DFT results

Mg5Au6Ga [C2/m, no. 12], neutral Ga-on-Mg antisite (next to 8 Au, 2 Ga and 4 Mg), 24-atom cell by r2SCAN meta-GGA (remark: doubtful) => density of states within about 0.4 eV of the Fermi level 0.313 states/eV per atom
SrMgAu2Ga2 [P-3m1], (10-10) surface, 3.9 Å film by HSE06 hybrid DFT => computed band gap 0.00 eV
TaPt2Ni [Pmmn, no. 59], (100) facet, 4.4 Å film by PBEsol+DMFT => largest lasting moment of a d shell in the paramagnet 0.201 μB, largest instantaneous moment of a d shell 1.041 μB, mass enhancement of the quasiparticles 1.268
NbCu2Ga [P4/mmm] by r2SCAN meta-GGA => density of states within about 0.4 eV of the Fermi level 0.492 states/eV per atom
BaAu4In6 [P-6m2, no. 187], neutral Au-on-In antisite (11-fold site), 33-atom cell, from the pure elements by SOGGA (remark: doubtful: it includes the strain energy of another functional's geometry) => formation energy 0.30 eV
TiCo6Si6 [P6/mmm, no. 191], (10-11) facet, 3.6 Å film by HSE06 hybrid DFT => density of states within about 0.2 eV of the Fermi level 0.173 states/eV per atom, spin polarisation near the Fermi level 77.18 %, largest spin moment on one atom 1.879 μB
In3SbTe2 [Immm, no. 71], (100) facet, 8.6 Å film by DFT (PBEsol) => surface energy 0.43 J/m2
Ba5InAl5 [P-6m2, no. 187], neutral H interstitial, 33-atom cell by r2SCAN+SOC => density of states within about 0.4 eV of the Fermi level 0.553 states/eV per atom